Calculated properties

Calculations on a substitutional Mo impurity at the Zr site in MgCu2-type V₂Zr (1 of 8 replaced) with r²SCAN yield an a of 7.293 angstrom, an average distance from the impurity site to the 16 nearest atoms of 2.999 angstrom and a relative variation of the volume per atom of -1.750 %. Calculations on a neutral Co vacancy defect in Co₂Mn₂N (space group Cmmm, No. 65) (periodic cell with 25 atoms) with GGA-PBEsol yield a D(E) averaged from about 0.4 eV below to about 0.4 eV above E_F of 0.875 states/eV per atom, a spin polarization near the Fermi level of 17.33 %, a net μ_spin per cell of 31.61 μB and a highest spin magnetic moment among all atomic sites of 2.205 μB. Calculations on ZrTaTe₄ (space group P2/m, No. 10) with PET-OMat-S (machine-learned potential) (remark: doubtful: it includes the strain energy of another functional's geometry) yield a ΔE_f of -0.6 eV per atom. With GGA-PBEsol, we obtain for the NiFe₃ (010) surface (space group Cmmm, No. 65) (5.8 Å thick film) an average nearest-neighbor distance ⟨d_NN⟩ of 2.406 angstrom, a separation of the film's two opposite outermost atomic planes of 3.943 angstrom and a shortest interatomic distance of 2.359 angstrom.